Computed values

compound & space group & theory & result \\
\hline
SrPt5Ga3 & Cmcm & r2SCAN meta-GGA & n(Pt 5d) per atom summed over filled states 9.0; centre of gravity of the occupied Pt 5d states with respect to the Fermi energy -3.28 eV; n(Ga 4s) per atom summed over filled states 1.3; centre of gravity of the occupied Ga 4s states with respect to the Fermi energy -7.07 eV; n(Ga 4p) per atom summed over filled states 2.3; centre of gravity of the occupied Ga 4p states with respect to the Fermi energy -3.76 eV \\
Ba2Gd2O5 & P4mm & r2SCAN meta-GGA & n(O 2p) per atom summed over filled states 5.0; VBM-referenced center of mass of the occupied O 2p partial DOS -1.60 eV \\
KAuSe & Cmcm & r²SCAN+rVV10 & n(K 3p) per atom summed over filled states 6.0; VBM-referenced center of mass of the occupied K 3p partial DOS -13.84 eV; n(Au 5d) per atom summed over filled states 9.6; VBM-referenced center of mass of the occupied Au 5d partial DOS -3.36 eV; n(Se 4p) per atom summed over filled states 4.9; VBM-referenced center of mass of the occupied Se 4p partial DOS -2.42 eV \\
CaGd2Po4 & P2/m & r²SCAN+rVV10 & n(Gd 5d) per atom summed over filled states 1.9; VBM-referenced center of mass of the occupied Gd 5d partial DOS -2.41 eV; n(Gd 4f) per atom summed over filled states 7.1; VBM-referenced center of mass of the occupied Gd 4f partial DOS -5.58 eV; n(Po 6p) per atom summed over filled states 4.7; VBM-referenced center of mass of the occupied Po 6p partial DOS -2.02 eV \\